amorphous SiO₂ surface with an OH density of 4.1 nm⁻², reaction O-H* + AlMe2(OiPr) → O-AlMe2* + iPrOH (AlMe2(OiPr) = isopropoxodimethylaluminium) at a full inhibitor layer of bis(dimethylamino)dimethylsilane (bound by SiMe2(NMe2)2 + H* → SiC4H12N* + C2H7N; 2.1 per nm²), 1.45 nm² of surface per supercell by HSE06-D3(BJ)//r2SCAN+rVV10 (remark: not checked against measurements; one patch of a glass that a learned potential made; the slab has a lower form; the top may be a constrained point on the way into the layer) -> saddle-point energy relative to the isolated reactants -0.74 eV